According to r²SCAN with HSE06's shift, a-Sn-In-Ga-Al-O (cation ratio Sn:In:Ga:Al = 57:20:14:9) (remark: a learned potential made the glass) has a refractive index at 633 nm of 2.042.
At the r²SCAN with HSE06's shift level, amorphous germanium-selenium-sulfur (12 at.% Ge, 29 at.% Se and 59 at.% S) (remark: a learned potential made the glass) shows a refractive index at 1550 nm of 2.185.
According to r²SCAN+rVV10, a-Sn-In-Ge-O (cation ratio Sn:In:Ge = 49:35:16) (remark: a learned potential made the glass) has a density of 6.457 g/cm³, a Young's modulus of 125 GPa, a mean coordination of the cations of 5.73, a mean bond length of 2.068 Å and a formation energy of -1.77 eV/atom.
At the r²SCAN+rVV10 level, a-(Zr$_{0.12}$Te$_{0.88}$)O$_2$ (remark: a learned potential made the glass) shows a density of 5.491 g/cm³, a Young's modulus of 49.7 GPa, a mean coordination of the cations of 4.34, a mean bond length of 1.996 Å and a formation energy of -1.41 eV/atom.
At the r²SCAN+rVV10 level, a-Hf-La-Zr-Nb-O (cation ratio Hf:La:Zr:Nb = 32:30:28:10) (remark: a learned potential made the glass) shows a density of 6.851 g/cm³, a Young's modulus of 109 GPa, a mean coordination of the cations of 6.58, a mean bond length of 2.239 Å and a formation energy of -3.64 eV/atom.
At the r²SCAN+rVV10 level, a-Hf-Sr-Ti-O (cation ratio Hf:Sr:Ti = 60:33:7) (remark: a learned potential made the glass) shows a density of 7.253 g/cm³, a Young's modulus of 100 GPa, a mean coordination of the cations of 6.29, a mean bond length of 2.266 Å and a formation energy of -3.60 eV/atom.
At the r²SCAN level, a-Pb-Al-Hf-O (cation ratio Pb:Al:Hf = 36:34:30) (remark: a learned potential made the glass) shows a static dielectric constant of 16.9.
At the r²SCAN with HSE06's shift level, a-Al$_{25.9}$Si$_{15.9}$O$_{33.2}$N$_{25}$ (remark: a learned potential made the glass) shows a computed Tauc gap of 5.03 eV and a refractive index at 633 nm of 1.801.
According to HSE06, amorphous silicon-arsenic-antimony-selenium (16 at.% Si, 30 at.% As, 11 at.% Sb and 43 at.% Se) (remark: a learned potential made the glass) has a computed gap without tail states of 2.15 eV.
At the r²SCAN level, amorphous Ta83Hf10Al7 oxide (remark: a learned potential made the glass) shows a static dielectric constant of 18.0.
According to r²SCAN+rVV10, a-Si$_{29.1}$Y$_{3.4}$Ca$_{2.6}$Sr$_{2.2}$O$_{52.1}$N$_{10.7}$ (remark: a learned potential made the glass) has a density of 2.874 g/cm³, a Young's modulus of 75.7 GPa, a mean coordination of the cations of 4.45, a mean bond length of 1.885 Å and a formation energy of -2.74 eV/atom.
At the r²SCAN with HSE06's shift level, amorphous germanium-selenium (44 at.% Ge and 56 at.% Se) (remark: a learned potential made the glass) shows a refractive index at 1550 nm of 3.069.
At the r²SCAN+rVV10 level, a-Sb$_2$SeS (remark: a learned potential made the glass) shows a density of 4.968 g/cm³, a Young's modulus of 21.9 GPa, a mean coordination of 2.63, a mean bond length of 2.640 Å and a formation energy of -0.134 eV/atom.
At the a learned potential level, amorphous germanium-silicon-arsenic-tellurium-selenium (18 at.% Ge, 15 at.% Si, 16 at.% As, 41.8 at.% Te and 9.2 at.% Se) shows a density of 4.635 g/cm³, a number density of 31.05 atoms/nm³ and a mean coordination of 2.845.
At the r²SCAN+rVV10 level, a-Hf-Al-Zr-O (cation ratio Hf:Al:Zr = 52:32:16) (remark: a learned potential made the glass) shows a density of 7.107 g/cm³, a Young's modulus of 145 GPa, a mean coordination of the cations of 5.82, a mean bond length of 2.035 Å and a formation energy of -3.56 eV/atom.
According to r²SCAN, amorphous germanium-arsenic-tellurium-sulfur (37 at.% Ge, 22 at.% As, 16 at.% Te and 25 at.% S) (remark: a learned potential made the glass) has a static dielectric constant of 18.2.